DFT results

r2SCAN gives NaLiSb2S4 (C2, #5) a hole effective mass at 7° from the a axis of 0.23 m0, a hole effective mass along [010] of 0.30 m0 and a m* of holes at 7° from the normal to (001) of 0.74 m0. r2SCAN gives Sr2CeCu2Se5 (strontium cerium copper selenide) (C2/m, #12) an electron effective mass m_n* (density of states) of 23 m0, a 300 K effective density of conduction-band states N_C of 2.7e+21 cm⁻³, an energy of the next conduction band above the lowest one of 0.00 eV, a hole mass of 1.6 m0, a density-of-states mass m_d* for holes of 2.5 m0 and a 300 K effective density of valence-band states N_V of 1e+20 cm⁻³. r2SCAN predicts that T2-W5SiB2 has a calculated E_gap of 0.00 eV. In the lab, it shows a band gap of 0 eV (Mo5SiB2 type (T2), a metal, no gap). r2SCAN+U gives NdNiO3 (Pnma) a dip position in the reflection spectrum of 480 nm and a reflectance at the local minimum of the reflection spectrum of 11 %. r2SCAN+rVV10 gives PdRhSe4 (palladium rhodium selenide) (P2/m, #10) (remark: metallic, and in good metals electrons carry most of the heat) a Wiedemann–Franz estimate of the electron thermal conductivity in r2SCAN at room temperature of 30 W/(m·K), a B/G of 2.47, a longitudinal wave speed c_L of 3.76 km/s, a shear-wave speed c_s of 1.93 km/s, a Debye velocity of 2.16 km/s, a θ_D of 238 K and a theoretical minimum κ_L of 0.58 W/(m·K). r2SCAN+U+rVV10 shifted to the HSE06 gap predicts that TlBiMnCl6 (thallium bismuth manganese chloride) (P-31c, #163) has a refractive index at 589 nm (E ⊥ c) of 2.03 and a refractive index at 589 nm for light polarized along c of 1.99. r2SCAN+U gives MnGa2O4 (manganese gallium oxide) (I-4, #82) a distance between the nearest gallium and oxygen atoms of 1.84 angstrom and a distance between the nearest manganese and oxygen atoms of 2.08 angstrom. r2SCAN predicts that AgHfGe2O7 (C2, #5) has an electric field gradient V_zz at Ge of 3.40 ×10²¹ V/m², a η_Q(Ge) of 0.48, an absolute value of eQV_zz/h at the germanium nucleus of 16.1 MHz and a highest nuclear quadrupole resonance frequency of germanium of 2.64 MHz. r2SCAN predicts that Ba5Ru2O9Cl2 (P63/mmc) has an electron effective mass m_n* (density of states) of 4.4 m0, a 300 K effective density of conduction-band states N_C of 2.3e+20 cm⁻³, a separation between the lowest conduction band and the next one of the same spin of 0.00 eV, a hole mass of 9.9 m0, a density-of-states mass m_d* for holes of 14 m0 and a 300 K effective density of valence-band states N_V of 1.3e+21 cm⁻³. r2SCAN+U predicts that MgMn6O12 (Cc) has an elastic modulus c44 of 101 GPa, an elastic modulus c55 of 82.6 GPa, an elastic modulus c66 of 65.4 GPa, an elastic modulus c15 of 31.4 GPa, an elastic modulus c25 of 12.7 GPa and an elastic modulus c35 of 59.0 GPa. r2SCAN predicts that Au5Cd8 intermetallic (I-43m, #217) has an E_f of -0.16 eV/atom. r2SCAN predicts that ZrSnO4 (zirconium tin oxide) (I41/a, #88) (remark: elastically unstable) has a calculated density of 6.62 g/cm³. r2SCAN+rVV10 predicts that Pd3SnTe (palladium tin telluride) (Pmmn, #59) has an imaginary dielectric function ε_2 (interband only) at 3 eV of 7.9 and an imaginary dielectric function ε_2 (interband only) at 5 eV of 7.6. HSE06 gives Rb2N3 (Fdd2) a calculated E_gap of 0.00 eV. r2SCAN predicts that La2O2Te (P63/mmc) has a number of electrons in occupied 5s states per Te atom of 1.7, a centre of gravity of the occupied Te 5s states with respect to the top of the valence band of -10.18 eV, a number of electrons in occupied 5p states per Te atom of 4.6 and a centre of gravity of the occupied Te 5p states with respect to the top of the valence band of -1.70 eV. r2SCAN+U gives NiGaO3 (nickel gallium oxide) (P-1, #2) a spacing between the uppermost valence band and the next one of like spin of 0.01 eV.